Simulation summary

compound  symmetry  method  ε_misfit on 4H-SiC(0001) (best match with symmetry retained) [%]  smallest commensurate supercell area on 4H-SiC(0001) with strain ≤ 2% [Å²]  misfit strain for the best simple symmetry-preserving match to 4H-SiC(0001) [%]  in-plane strain for the closest simple match to a 4H-SiC(0001) substrate [%]
TiP  P63/mmc, no. 194  r2SCAN  1.6  33  12.0  12.0
PaC  Fm-3m, no. 225  r2SCAN  1.2  33  14.4  14.4
NiAs-type TiSb  P63/mmc, no. 194  r2SCAN  12.2  57  24.0  14.2
ordered Hf0.5Ti0.5N  R-3m, no. 166  r2SCAN  1.3  8  1.3  1.3
Hf3TiN4  R-3m  r2SCAN  2.6  107  2.6  2.6
cubic KY3F10  -  r2SCAN  24.6  57  24.6  24.6
Mg3MoO6  R3, no. 146  r2SCAN  4.0  156  4.0  4.0
Ba3Sb2O8  R-3m  r2SCAN  1.4  33  1.4  1.4
double perovskite Ba2ScTaO6  -  r2SCAN  5.7  205  5.7  5.7
MgCdO2  R-3m  r2SCAN  1.9  8  1.9  1.9
Sr3(AsO4)2  R-3m  r2SCAN  4.6  107  4.6  4.6
BaSnSi3O9  P-6c2, no. 188  r2SCAN  8.9  156  8.9  8.9